Formula & Case & Functional & Remark & Result \\
\hline
amorphous indium gallium zinc oxide with an atomic ratio of In:Ga:Zn = 1:3:2 & O atom (neighbours Ga at 1.82 Å (which has 4 O), Zn at 1.98 Å (5 O), In at 2.05 Å (5 O)), defect-free, melt-quenched sample 3, broadened by 1 eV, energy scale aligned to the experimental peak of ZnO & r²SCAN with half a core hole & not checked against measurements; a learned potential made the glass & O K-edge absorption cross section at the 1st of 4 peaks 1.27 Mb; cross section at the 2nd of 4 maxima in the O K-edge NEXAFS 1.18 Mb; maximum cross-section of the 3rd of 4 peaks in the O K-edge absorption spectrum 0.57 Mb; oxygen K-edge X-ray absorption cross section at peak 4 of 4 0.50 Mb \\
gas-phase reaction Sn(iBu)4 → SnH(iBu)3 + Me2C=CH2 & - & PBE0-D3(BJ) & not checked against measurements & ΔH‡_298K for a single step 282.2 kJ/mol; ΔS‡ (298 K, 1 bar), one step -6 J/(mol K) \\